Calculated properties

* orthorhombic TiNb5CoNi5 in Imm2: DFT-r2SCAN N(E) within ~0.4 eV of EF 0.969 states/eV per atom
* monoclinic RaPtBr2Cl4 in C2: mBEEF direction-averaged hole mass mh (harmonic mean) 2.349 m_e, ΔH_mix relative to RaPtCl6 (R-3m) and RaPtBr6 (R-3m) 5.829 meV atom⁻¹